DFT results

Boltzmann transport with scattering in proportion to the density of states (r2SCAN's bands fitted to HSE06's, with spin-orbit coupling) predicts that ScGeSbTe4 [Pnma] (temperature: 900, bands: hse06) has a Seebeck coefficient S at 900 K and zero doping for a scattering rate proportional to the density of states of 192 μV/K.